Calculated properties

Si(100)(2×1)-Cl, one Cl atop each dimer atom, etch step (*Si)2(*SiCl)SiCl + Cl(g) → (*Si)(*SiCl)SiCl2 + *Si• (Cl• breaking the Si-Si back bond; biaxially strained by +2%), in-plane supercell area: 1.23 nm2
functional: RPBE//r2SCAN+rVV10
remark: r2SCAN+rVV10 missed its lab check on barriers; a barrierless path may exist; semilocal DFT tends to lower or remove radicals' barriers; the saddle may be that of another motion
barrier height measured from the adsorbed state: 0.19 eV
transition-state energy relative to the final state, ETS − EFS: 0.88 eV

BHF₂ on Rh(100)
functional: rev-vdW-DF2
remark: this method missed its lab check; some starts fell apart, so it may be short-lived
E_ads (negative if bound): -0.10 eV
formation energy relative to HF(g), BH₃(g) and H₂(g): -3.05 eV

Ga₂O₃ in the amorphous state, mean spectrum of 64 random O atoms, no defects, spectrum broadened by 1 eV and calibrated in energy to the experimental ZnO peak
functional: LAK with a full core hole on r2SCAN geometries
remark: such values missed their lab check; a learned potential made the glass
oxygen K-edge XAS onset (0.25 Mb cross-section threshold): 532.72 eV
center of mass of the O K-edge XAS spectrum between 528 and 548 eV: 538.91 eV
oxygen K-shell absorption peak energy Ep (only peak): 534.6 eV

gas-phase formation of Sn(NH₂)₂ and HCl from Sn(NH₂)Cl and NH₃ by protonolysis
functional: collision-limit rate theory on PW6B95-D3(BJ)//ωB97X-D3(BJ)
remark: the same calculation in ωB97M-V missed its lab check on rates; no saddle was found, and the real rate may be far lower
log10 of the upper-bound bimolecular rate constant in cm³/(molecule·s) at 100 °C (high-pressure limit): -24.6
log10 of the upper-bound bimolecular rate constant in cm³/(molecule·s) at 200 °C (high-pressure limit): -21.3
log10 of the upper-bound bimolecular rate constant in cm³/(molecule·s) at 300 °C (high-pressure limit): -19.2
log10 of the upper-bound bimolecular rate constant in cm³/(molecule·s) at 400 °C (high-pressure limit): -17.7

copper (space group Fm3̄m, no. 225), freestanding 1.14 nm (110) film, slab of 9 atomic layers, ordered F adlayer (5.5 atoms/nm²) on the top surface, 300 K, transport along [11̄0]
functional: PBEsol on rescaled r2SCAN geometries
remark: not checked against measurements
Sharvin conductance per unit width with EF shifted by -0.2 eV: 11.8 G₀/nm
Sharvin conductance per unit width with EF shifted by -0.1 eV: 12.8 G₀/nm
Sharvin conductance per unit width with EF shifted by +0.1 eV: 12.5 G₀/nm
Sharvin conductance per unit width with EF shifted by +0.2 eV: 11.4 G₀/nm

phosphorus atom replacing chlorine in a free-standing BiOCl monolayer
functional: r2SCAN+rVV10 + SOC
remark: one charge is never the lowest in HSE06 (negative U); such values missed their lab check
charge-state transition level (-1/-2) referenced to the VBM: 1.89 eV
charge-state transition level (-1/-2) under the CBM: 0.95 eV
absolute (-1/-2) transition level (vacuum level = 0): -5.84 eV

a bilayer of GaSe-type Ga2SeTe (Se-Ga-Ga-Te from the bottom) on SnSe2 sliding from AbC AccA to AbC BaaB stacking, sites lettered from the bottom, anions in capitals, strained to a common lattice
functional: r2SCAN+rVV10
remark: not checked against measurements; the shear stress is rough
peak interlayer shear stress out of AbC AccA stacking: 273 MPa

rock-salt tantalum carbide (space group Fm3̄m, no. 225), Ir dopant on a Ta site
functional: PBEsol
remark: not checked against measurements
formation energy relative to the unstrained crystal at -1.5% hydrostatic volume strain: -30 meV
formation energy relative to the unstrained crystal at +1.5% hydrostatic volume strain: 26 meV
formation energy relative to the unstrained crystal at -2% biaxial strain in the (001) plane: -84 meV
formation energy relative to the unstrained crystal at +2% biaxial strain in the (001) plane: 49 meV
formation energy change ΔE_form (uniaxial stress ∥ [100], -1% strain): -13 meV
formation energy change ΔE_form (uniaxial stress ∥ [100], +1% strain): 12 meV

the aqueous cleavage of the Ge-O bond of Ge(OH)3-OGe(OH)3 (a cluster model of GeO2) by H3PO4, no further explicit waters, etchant at 1 mol/L, associative path
functional: ωB97M-V/C-PCM//B3LYP-D4
remark: this method missed its lab check
Δ‡G at 25 °C (greatest increase from the reactants or any preceding local minimum): 28.3 kJ mol⁻¹
decadic logarithm of the Eyring–Polanyi rate per bond in s⁻¹ at 25 °C with etchant at 1 mol dm⁻³: 7.8

gaseous GeCl3(NHtBu), name: (tert-butylamino)trichlorogermane
functional: G0W0@ωB97X-D3(BJ)//ωB97X-D3(BJ)
remark: not checked against measurements
binding energy of occupied level 16, counted from the highest, with levels of like energy grouped: 22.8 eV
binding energy of occupied level 17, counted from the highest, with levels of like energy grouped: 24.7 eV
binding energy of occupied level 18, counted from the highest, with levels of like energy grouped: 25.0 eV
binding energy of occupied level 19, counted from the highest, with levels of like energy grouped: 26.1 eV
binding energy of occupied level 20, counted from the highest, with levels of like energy grouped: 28.1 eV

monoclinic ZrO2 (space group P21/c), Ni on Zr's site, charge +1, spin 1/2, about C1 symmetry, nucleus: Zr with 7 O at 2.04 to 2.26 Å, 4.23 Å from the atom with the most spin
functional: PBEsol on HSE06 geometries
remark: not checked against measurements; a lower, rearranged state exists
e²qQ/h (⁹¹Zr): -29.6 MHz

second intermediate in the aqueous oxidation of the Ge-Si bond of GeH(OH)2-SiH3 (a cluster model of SiGe) by H2O2 with HCl, 3 further explicit waters, etchant at 1 mol/L, its parts already together, multistep oxidation; at this point: with the bond broken and nothing in its place
functional: ωB97M-V/SMD//B3LYP-D4
charge of the central Ge in Knizia's intrinsic atomic orbital scheme: 0.50 e
IAO charge q(Si) of the leaving atom: 1.03 e